Ni11Ir in P4/mmm, tetragonal by a learned potential, at 300 K with vibrations, on a structure that the potential relaxed and DFT didn't => vibrationally corrected equilibrium volume at 300 K (machine learning interatomic potential) 11.15 Å³ per atom
Cs2KScF6 in Fm-3m, cubic by a learned potential, at 300 K with vibrations, on a structure that the potential relaxed and DFT didn't => vibrationally corrected equilibrium volume at 300 K (machine learning interatomic potential) 19.48 Å³ per atom
ZrNb2O6 in P2_1/c, monoclinic by a learned potential, at 300 K with vibrations, on a structure that the potential relaxed and DFT didn't => vibrationally corrected equilibrium volume at 300 K (machine learning interatomic potential) 12.04 Å³ per atom
MnAl2O5 in Cmcm by a learned potential, at 300 K with vibrations, on a structure that the potential relaxed and DFT didn't => vibrationally corrected equilibrium volume at 300 K (machine learning interatomic potential) 9.80 Å³ per atom